Crystal & Symmetry & Case & Functional & Remark & Result \\
\hline
4H-SiC & P6$_{3}$mc & Ca substituting for Si, k configuration on the Si sublattice, M(q = -1) = 1 μ_B, M(q = -2) = 0 μ_B & HISS + one-dimensional multiphonon theory with HSE06 coupling & other routes probably dominate; such values missed their lab check badly, and real capture can be far faster & direct multiphonon capture cross-section at 300 K (electron capture at charge -1) 4.6e-23 cm² \\
zinc-blende InP & - & Ir substituting for In, total spin moment of 0 μB in the +2 charge state and 1 μB in the +1 charge state & r2SCAN + one-dimensional multiphonon theory with HSE06 coupling & such values missed their lab check badly, and real capture can be far faster & direct multiphonon capture cross-section at 300 K (hole capture at charge +1) 1.9e-15 cm² \\